DFT results

triclinic CuV2O6 (space group P-1), uniaxial strain ∥ [001]: +1% by MACE-MPA-0+D3(BJ) (machine-learned potential) → strain-induced change in total energy 0.215 meV per atom, stress along the uniaxial loading direction (positive for tension) 0.565 GPa